DFT results

Within LAK on r²SCAN geometries, an O atom (neighbours Zn at 1.90 Å (which has 3 O), Ga at 1.92 Å (4 O), Zn at 2.02 Å (4 O); 2.32 Å from the defect) at an O vacancy (charge +1; the missing O was bonded to 1 Ga and 3 Zn; nearest metals Ga at 1.6 Å, Zn at 2.0 Å, Zn at 2.0 Å, Zn at 2.6 Å and Zn at 3.5 Å) in amorphous indium gallium zinc oxide with an atomic ratio of In:Ga:Zn = 1:3:6 (remark: a learned potential made the glass; this form is never the stable one in HSE06) is found to have a spin-up minus spin-down s-electron count in the atomic PAW sphere of 0.006 electrons and a p-orbital spin population in the atom's PAW sphere of 0.057 electrons. Rh_4 on bare wz-ZnO(10-10) (most stable horizontal arrangement) was studied in r²SCAN+rVV10 (remark: the flat form isn't level), where its closest Rh···Rh contact within the cluster equals 2.33 angstrom, its shortest interatomic distance to O in the surface equals 2.10 angstrom, its cluster charge by Bader (QTAIM) partitioning equals 0.30 e, its cluster-projected net spin moment, Hirshfeld scheme equals 3.9 Bohr magnetons and its cluster–support adhesion energy, E_adh (gas-phase cluster fixed in the adsorbed geometry as reference, positive for binding) equals 5.55 eV. the reaction RuO(PhEt)* → Ru(PhEt)* + O* on Ru(0001) (PhEt: ethylbenzene) was studied in harmonic transition-state theory on RPBE//rev-vdW-DF2, where its log10 of the rate constant of the forward reaction in s⁻¹ at 200 °C equals 10.9, its log10 of the rate constant of the forward reaction in s⁻¹ at 300 °C equals 11.2, its log10 of the rate constant of the forward reaction in s⁻¹ at 400 °C equals 11.5 and its base-10 logarithm of the per-site reverse rate constant in s⁻¹ at 300 °C and unit coverages equals 6.5. Within ωB97M-V//ωB97X-D3(BJ), dissociative ionization of gas-phase Ta(SiH3)F4 by electron impact to give Ta(SiH3)F3⁺ + F + 2e⁻ (remark: not checked against measurements) is found to have a 0 K thermochemical limit for the reaction of 13.21 eV. Within LAK with a full core hole on r²SCAN geometries, an O atom (neighbours Zn at 1.94 Å (which has 4 O), Zn at 1.96 Å (4 O), Zn at 1.97 Å (4 O), Zn at 2.05 Å (5 O)) in amorphous indium gallium zinc oxide with an atomic ratio of In:Ga:Zn = 1:1:4 (quenched structure 4, no defects, broadening of 1 eV, energy axis shifted so the ZnO peak matches experiment) (remark: not checked against measurements; a learned potential made the glass) is found to have an O K-edge XANES peak height (absolute cross section, peak 1 of 3) of 0.92 Mb, a maximum cross-section σ_max of O K-edge absorption peak 2 of 3 of 0.82 Mb and a σ_peak (O K-edge XAS, peak 3 of 3) of 0.48 Mb. Within ωB97X-D3(BJ), the saddle point for the gas-phase SiH2I2 + SiH4 → SiH3SiH2I + HI silylation reaction (singlet PES) is found to have a breaking Si–I bond length of 2.93 angstrom, a breaking-bond Si-I MBO of 0.51, a breaking H–Si bond length of 1.73 angstrom, a breaking-bond H-Si MBO of 0.34, an interatomic distance of the nascent Si-Si bond of 2.59 angstrom and a Mayer bond index of the incipient Si–Si bond of 0.48. the aqueous oxidation of the Ge-Ge bond of GeH(GeH3)(SiH3)-GeH3 (a cluster model of SiGe) by HO2⁻ (one-step oxidation, [etchant] = 1 M, 3 extra explicit H2O) was studied in ωB97M-V/SMD//B3LYP-D4 (remark: this method missed its lab check; probably too high, as this functional overestimates saddles with a long O-O bond), where its Gibbs energy of the transition state relative to the separated reactants (2 Ge-O bonds form, Ge-Ge breaks and O-O breaks, 25 °C) equals 122.4 kJ/mol. TiN(001)/a-Al2O3/TiN(001) stack with an interstitial H (interface 1, 1.1 Å from the electrode's surface plane, 8.6×10¹³ /cm²) was studied in LAK (remark: one site in one model; not checked against measurements), where its E_f(E_F,electrode) relative to molecular H2 equals 1.03 eV. Within LAK ΔSCF on r²SCAN geometries, a Hf atom (bonded to 6 O at 2.05 to 2.44 Å and 2 Pt at 2.99 to 3.43 Å; 3.0 Å into the amorphous HfO2 from the electrode's outer plane) in a stack of a-HfO2 between platinum (111) contacts (remark: atoms' shifts narrowly missed their lab check; one small model of the interface; the stack has a lower, rebuilt form; the oxide's binding energies are probably too high) is found to have a Hf 4f core-level shift relative to the free HfF4 molecule (solid BE from E_F, molecular BE from E_vac) of -9.17 eV. A random O atom in amorphous indium gallium zinc oxide with an atomic ratio of In:Ga:Zn = 2:2:1 (defect-free) was studied in r²SCAN with a full core hole (remark: such values missed their lab check; a learned potential made the glass), where its O K-edge XAS onset energy averaged over 32 sites (at a cross section of 0.25 Mb, broadened by 1 eV, aligned to the experimental ZnO peak) equals 531.86 eV, its lower end of the range of oxygen K-edge onsets across 32 sites (defined at 0.25 Mb, 1 eV spectral broadening, energy axis calibrated with the measured ZnO peak) equals 530.84 eV, its photon energy at which the O K-edge absorption cross-section rises to 0.25 Mb (highest of 32 sites, 1 eV broadening, calibrated on the experimental ZnO peak) equals 533.35 eV, its site-to-site variation in the oxygen K-edge onset (1σ, 32 sites) equals 0.51 eV, its mean O K-edge absorption threshold energy over the 7 sites coordinated to 2 In and 1 Ga (defined at 0.25 Mb, 1 eV broadening, energy axis calibrated on the measured ZnO peak) equals 531.77 eV and its mean O K-edge absorption threshold energy over the 3 sites coordinated to 3 In and 1 Zn (defined at 0.25 Mb, 1 eV broadening, energy axis calibrated on the measured ZnO peak) equals 531.81 eV. Within r²SCAN, 3C-SiC (F-43m) with N on 3.12% of the Si sites (1.5×10²¹ cm⁻³) (periodic array of neutral dopants, at the undoped r2SCAN lattice, site symmetry 3m, no spin-orbit coupling) (remark: not checked against measurements; one dopant per cell can't show mixed charge states) is found to have a number of free carriers per dopant atom in the host bands of 0.00. Within r²SCAN+rVV10, HNMe2 adsorbed on hydroxylated monoclinic ZrO2(-111), with 4.5 bridging OH per nm² (coverage 0.75 per nm², intact) is found to have a net charge of the adsorbed species by Bader partitioning of 0.04 e and a change in vacuum level on adsorption of -0.36 eV.